- Sr2ScS3F (I4mm), at 3 GPa: GGA-PBE calculated smallest direct gap 1.778 eV
- K$_3$TeF (Pm$\bar{3}$m): HSE06@PBE calculated smallest direct gap 3.388 eV